{"formula": "cubic boron nitride", "case": "Ru_B, in the q = +1 charge state", "xc": "DFT (r2SCAN)", "on-site IFC of Ru (isotropic) [eV/Å²]": 37.9}